Computed values

HSE06 gives the (110) surface of Mg2CuAl (P4mm) (6.4 Å film) (remark: doubtful) a near-Fermi-level density of states (DOS, window half-width ≈ 0.2 eV) of 0.306 states/eV per atom. HISS predicts that the (100) surface of ThCl4 (I41/a) (12.9 Å film) has a theoretical band gap of 6.23 eV. rVV10 gives Zr2S3Se (Pmn21, orthorhombic) a theoretical lowest direct bandgap of 0.820 eV. r2SCAN+D3(BJ)-ATM+SOC predicts that HfTi2N2 (Immm, orthorhombic) has a near-Fermi-level density of states (DOS, window half-width ≈ 0.2 eV) of 0.389 states/eV per atom. PET-MAD-S 1.6 (machine-learned potential) gives the point defect Pd_Rh^{0} (next to 3 In, 1 Pd, 3 Rh and 4 Y) in Y2Rh3PdIn2 (P3m1, trigonal) (relative to the pure elements, supercell of 32 atoms) an E_f of -0.47 eV. r²SCAN gives the point defect Pd_Au in BaMg2Au (R3m, rhombohedral) (site fraction 1/8) a lattice parameter a of 4.809 Å, a c lattice constant of 18.12 Å, an average distance from the impurity site to the 7 nearest atoms of 2.866 Å and a relative change in volume per atom of -0.491 %. LDA+U predicts that TiSnSi2O8 (Pmmm, orthorhombic) has a mh* (harmonic average over directions) of 1.664 m_0. PBEsol gives Bi substituting for Te (next to 3 Cd and 1 Zn) in CdZn4Se2Te3 (Cm) (1 in 9) a substitution energy E_sub of 1.68 eV.